Compound	Space group	Functional	Density of states within about 0.4 eV of the Fermi energy [states/eV per atom]
La2RuAgC	P4/mmm	vdW-DF-C09	0.551